First-principles data

[DFT (PBEsol)] La2NiSe4 in Fmmm: formation energy from the elements = -1.43 eV atom⁻¹
[PET-MAD-S 1.6 (machine-learned potential)] Sc2Ti2Ir3 in R-3m: formation energy from the elements = -0.98 eV atom⁻¹
[mBEEF] BaCaSb in P4/nmm: formation energy from the elements = -0.89 eV atom⁻¹
[r2SCAN+rVV10] ZrMoSi in Pnma: formation energy from the elements = -0.78 eV atom⁻¹
[r2SCAN meta-GGA] Mo4Mn5CrNi2 in C2/m (remark: doubtful: a missing or small moment may come from starting with too little spin, or none): formation energy from the elements = 0.16 eV atom⁻¹
[PBEsol+D3(BJ)] Ga2Al2SbAs3 in P3m1 (remark: doubtful: it includes the strain energy of another functional's geometry): formation energy from the elements = -0.19 eV atom⁻¹
[TM] In4B2N3As3 in P3m1 (remark: doubtful: it includes the strain energy of another functional's geometry): formation energy from the elements = 0.36 eV atom⁻¹
[r2SCAN meta-GGA] TiCrNi6 in Pmm2: formation energy from the elements = -0.18 eV atom⁻¹
[r2SCAN meta-GGA] TaMo3Rh2Co2 in Fmm2: formation energy from the elements = -0.06 eV atom⁻¹
[PET-OMat-S (machine-learned potential)] Fe4Pt3Mn in Pmmm: formation energy from the elements = -0.14 eV atom⁻¹
[PET-OMat-S+D3(BJ) (machine-learned potential)] Cd6S5Te in C2: formation energy from the elements = -0.62 eV atom⁻¹
[SCAN+rVV10] MgCdZnS3 in P63mc: formation energy from the elements = -1.13 eV atom⁻¹
[SOGGA11] Zr4Ti2TaBi in Amm2 (remark: doubtful: it includes the strain energy of another functional's geometry): formation energy from the elements = -0.07 eV atom⁻¹
[MACE-MPA-0 (machine-learned potential)] Mo2Ir3Au3 in Pmmn: formation energy from the elements = 0.09 eV atom⁻¹
[r2SCAN meta-GGA] Cu2Ga2S3Te in C2: formation energy from the elements = -0.59 eV atom⁻¹
[OFR2] Ir2PtAl3 in Cmmm (remark: doubtful: it includes the strain energy of another functional's geometry): formation energy from the elements = -0.94 eV atom⁻¹
[DFT (PBEsol)] MgMnCu4Zn2 in P4/mmm: formation energy from the elements = -0.02 eV atom⁻¹
[DFT (PBEsol)] CrTi3C2N2 in P-6m2: formation energy from the elements = -0.68 eV atom⁻¹
[r2SCAN+rVV10] AgCu2 in Cmcm (remark: doubtful: it includes the strain energy of another functional's geometry): formation energy from the elements = 0.10 eV atom⁻¹
[DFT (PBEsol)] Y4AuHg in P4/mmm: formation energy from the elements = -0.46 eV atom⁻¹
[PET-OMat-S (machine-learned potential)] W2Mo2CrN5 in P3m1, ordered P3m1 structure with 14% unlike-atom pairs: formation energy from the elements = -0.37 eV atom⁻¹
[r2SCAN+rVV10] ordered Mg0.4Hg0.6Te in I-4m2: formation energy from the elements = -0.49 eV atom⁻¹
[SevenNet-l3i5 (machine-learned potential)] BaSrZnP2 in Cmc21: formation energy from the elements = -0.96 eV atom⁻¹
[DFT (PBEsol)] BaMnOsO6 in P-31m: formation energy from the elements = -1.73 eV atom⁻¹